DFT results

- a-InGaZnO4 (low density, 5.24 g/cc), O atom (bonded to 2 In and 2 Zn; 3.01 Å from the defect) at an O vacancy holding two H (charge 0; as two H on metals; the missing O was bonded to 1 In, 1 Ga and 1 Zn; nearest metals Ga at 1.7 Å, Zn at 1.8 Å, In at 2.7 Å, Zn at 2.8 Å and In at 3.5 Å): r2SCAN (remark: such values missed their lab check; a learned potential made the glass) quadrupole coupling C_Q of ¹⁷O 3.22 MHz, field-gradient asymmetry η 0.85